r2SCAN+rVV10 gives a full inhibitor layer of phenol (bound by phenol → C6H5O* + ½ H2) on bare W(110) (1.48 nm² cell, 2.7 molecules per nm²) a mean O-W bond length to the surface of 2.10 angstrom, a mean C-W bond length to the surface of 2.42 angstrom, a mean net Bader charge of the largest adsorbed fragment per molecule of -1.35 e and a supercell dipole moment change from the uninhibited surface, positive when the positive end points to the vacuum of 1.06 e Å.